monoclinic BaAg2Se2 (C2/m, no. 12) was studied in r²SCAN+rVV10, where its volumetric mass density equals 6.50 g/cm3 and its cohesive energy equals 3.82 eV per atom.

alpha-NaFeO2 (R-3m) was studied in r²SCAN+U, where its enthalpy of formation equals -1.80 eV per atom. As measured, it has a formation enthalpy of -698 kJ/mol (trigonal, 298 K).

Within r2SCAN, the NaCl-type KI(110) surface is found to have a specific surface energy of 0.17 J/m2. In the lab, KI (Fm-3m) shows a surface energy of 0.139 J/m² ((001) face, extrapolated to 0 K, cleavage or contact angle).

Within r²SCAN+U, Ni5GeO4(BO3)2 (Pmc21) (remark: the magnetic order is undecided) is found to have a maximum atomic magnetic moment μ_max of 1.68 μ_B, a saturation magnetic polarisation Js of 0.14 T and an energy by which FM order is favored over the best competing order of -22 meV per magnetic atom.

Within diffusion Monte Carlo on cohesion (with LDA's fixed nodes, against r²SCAN), trigonal CaBe2As2 (P-3m1, no. 164) is found to have a change in cohesive energy on going from DFT to diffusion QMC of -0.26 eV per atom.

Ti2GaC MAX phase (P6_3/mmc, no. 194) was studied in r2SCAN, where its volumetric mass density equals 5.41 g/cm3, its E_compound − E_competing phases equals -18 meV per atom, its cohesive energy equals 5.81 eV per atom and its density of states at the Fermi level equals 0.31 per eV per atom.

orthorhombic Li4Ti7O16 (Pnnm, no. 58) was studied in r²SCAN+U, where its volumetric mass density equals 3.55 g/cm3 and its E_compound − E_competing phases equals 17 meV per atom.

ErNbSi (I4/mmm) was studied in r2SCAN (remark: 4f moments left out), where its net magnetization equals 0.00 μB/atom.

Within r²SCAN+rVV10, monoclinic ordered Mg0.5Hg0.5F2 (C2/c, no. 15) is found to have an incompressibility of 83 GPa.

Within r2SCAN, tetragonal LaMn2Si2 (I4/mmm, no. 139) is found to have a volumetric mass density of 5.48 g/cm3, an E_compound − E_competing phases of -79 meV per atom, a cohesive energy of 4.58 eV per atom and a density of states at the Fermi level of 0.58 per eV per atom.

tetragonal Mo2N (I4_1/amd, no. 141) was studied in r2SCAN, where its incompressibility equals 320 GPa. In experiments on Mo2N (phase not stated), the bulk modulus is 301 GPa.

Within r²SCAN+U, monoclinic MnBO3 (C2/c, no. 15) is found to have an incompressibility of 160 GPa.

monoclinic La2CuS4 (P2_1/c, no. 14) was studied in r²SCAN+rVV10, where its net magnetization equals 0.00 μB/atom.

Within PBEsol+DMFT at 300 K with a fixed double counting, paramagnetic, ZrMnFe (Amm2) (double counting: fixed, bands: pbesol, kelvin: 300) is found to have a charge gap of the paramagnetic DMFT solution of 0.0 eV, a largest long-time local moment (z component, paramagnetic DMFT) of 1.83 μ_B and a largest unscreened (instantaneous) local moment along one axis within DMFT of 2.73 μ_B.

Within r2SCAN, the (01-15) surface of Hf4CN3 (R-3m) is found to have an E_vac − EF of 3.10 eV.

Within r2SCAN, the tetragonal Sc3Au5(111) surface (P4/mmm, no. 123) is found to have an E_vac − EF of 3.90 eV.

delta-Y2S3 was studied in diffusion Monte Carlo on cohesion (with LDA's fixed nodes), where its cohesive energy E_coh from diffusion quantum Monte Carlo equals 5.95 eV per atom. As measured, it has a cohesive energy of 5.91 eV per atom (heats of formation).

orthorhombic RbSe4 (Pbcm, no. 57) was studied in HSE06, where its theoretical minimum direct energy gap equals 1.68 eV and its theoretical SOC-corrected band gap equals 1.52 eV.

the α-AgSbS2(11-1) surface (C2/c, no. 15) was studied in r²SCAN+rVV10, where its specific surface energy equals 0.45 J/m2.

orthorhombic VCr2C2 (Cmcm, no. 63) was studied in r2SCAN, where its enthalpy of formation equals -0.17 eV per atom.

Within PBEsol+DMFT at 600 K, wolframite-type MnMoO4 is found to have a magnetic-ion contribution to the states at the poorer edge of the DMFT gap (0 if there is no gap or a wide band sets it) of 2 %.

Within HSE06, rhombohedral Bi2CoFeO6 (R3, no. 146) is found to have a net magnetization of 0.00 μB/atom.

α-Ta2C (P-3m1) (double counting: fixed, bands: r2scan, kelvin: 600) was studied in r²SCAN+DMFT at 600 K with a fixed double counting, paramagnetic, where its charge gap of the paramagnetic DMFT solution equals 0.0 eV, its m*/m_DFT from DMFT equals 1.06 and its DMFT local moment μ_loc (instantaneous) equals 1.63 μ_B. Experiment gives Ta2C (P-3m1) a band gap of 0 eV (a metal, no gap).

orthorhombic YReFe11 (Imm2, no. 44) was studied in r2SCAN, where its incompressibility equals 150 GPa.

the hexagonal Mn2Co3Si(10-13) surface (P6_3/mmc, no. 194) was studied in r2SCAN, where its specific surface energy equals 2.18 J/m2.

Na2SO4-II was studied in r2SCAN, where its enthalpy of formation equals -1.96 eV per atom. Experimentally, Na2SO4 (thenardite, Fddd) has a formation enthalpy of -1387 kJ/mol.

the cubic Ag4(SO4)Te(100) surface (P2_13, no. 198) was studied in r2SCAN, where its specific surface energy equals 0.32 J/m2.

Within r2SCAN, tau-Co21Al2B6 is found to have a shear modulus of 92 GPa and an E-modulus of 245 GPa.

The (010) surface of orthorhombic Ca2BiO2(AsO4) (Cmc2_1, no. 36) was studied in r2SCAN, where its specific surface energy equals 0.62 J/m2.

Within G0W0 with spin-orbit coupling, monoclinic Zn2Si2AsP3 (C2, no. 5) is found to have a theoretical bandgap of 2.03 eV.

Within HSE06, monoclinic Na2GeS3 (P2_1/c, no. 14) is found to have a theoretical minimum direct energy gap of 3.68 eV.

Within r²SCAN+U, rhombohedral V3MoO6 (R3, no. 146) is found to have a maximum atomic magnetic moment μ_max of 1.61 μ_B, a saturation magnetic polarisation Js of 0.00 T and an energy by which FM order is favored over the best competing order of -63.7 meV per magnetic atom.